{"formula": "NaAg2SbS4", "sg": "P3221", "xc": "a fit to the RPA's screening (on r2SCAN's bands)", "range-separation parameter of the model dielectric function [Å⁻¹]": 1.20}
{"formula": "YbBr2", "sg": "Pbca, No. 61", "xc": "a fit to the RPA's screening (on r2SCAN's bands)", "range-separation parameter of the model dielectric function [Å⁻¹]": 1.25}
{"formula": "Mg2Al2S5", "sg": "P-3m1, No. 164", "xc": "a fit to the RPA's screening (on r2SCAN's bands)", "range-separation parameter of the model dielectric function [Å⁻¹]": 1.25}
{"formula": "LaIn3S6", "sg": "P21/m, No. 11", "xc": "a fit to the RPA's screening (on r2SCAN's bands)", "range-separation parameter of the model dielectric function [Å⁻¹]": 1.28}